DFT results

LuBi$_{2}$O$_{4}$Br (P4/mmm) was studied in r2SCAN+rVV10, where its total magnetic moment per atom equals 0.0 μB/atom.
Within r2SCAN+U, Li$_{3}$CoF$_{5}$ (P2$_{1}$) is found to have a total magnetic moment per atom of 0.0 μB/atom.
BaGa$_{2}$I$_{4}$ (I4/mmm) was studied in r2SCAN+rVV10, where its total magnetic moment per atom equals 0.0 μB/atom.
Within HSE06, Rb$_{2}$Ti$_{6}$O$_{13}$ (C2/m) is found to have a total magnetic moment per atom of 0.0 μB/atom.
Within rev-vdW-DF2, ZrNI (R-3m) is found to have a total magnetic moment per atom of 0.0 μB/atom.
Na2BiCuBr6 (R3) was studied in r2SCAN+rVV10, where its total magnetic moment per atom equals 0.0 μB/atom.
Within r2SCAN+rVV10, Cs2BeSiS4 (C2) is found to have a total magnetic moment per atom of 0.0 μB/atom.
Within r2SCAN, Na$_{3}$SbS$_{3}$ (R3m) is found to have a total magnetic moment per atom of 0.0 μB/atom.
SrAcPt₂Sb₂ (P3̄m1) was studied in r2SCAN, where its total magnetic moment per atom equals 0.0 μB/atom.
BiO$_{2}$ (C2/c) was studied in r2SCAN+rVV10, where its total magnetic moment per atom equals 0.0 μB/atom.
KPb$_{3}$SbTe$_{5}$ (C2/m) was studied in r2SCAN+rVV10, where its total magnetic moment per atom equals 0.0 μB/atom.
BiSbTe (P3m1) was studied in r2SCAN+rVV10, where its total magnetic moment per atom equals 0.0 μB/atom.
2D layered perovskite Cs$_{3}$Sb$_{2}$I$_{9}$ was studied in r2SCAN+rVV10, where its total magnetic moment per atom equals 0.0 μB/atom.
Ba2P7Cl (P21/m) was studied in r2SCAN+rVV10, where its total magnetic moment per atom equals 0.0 μB/atom.
AgS$_{2}$ (Pnnm) was studied in r2SCAN, where its total magnetic moment per atom equals 0.0 μB/atom.
Within rev-vdW-DF2, Tl$_{2}$PtBr$_{4}$ (P4/mmm) is found to have a total magnetic moment per atom of 0.0 μB/atom.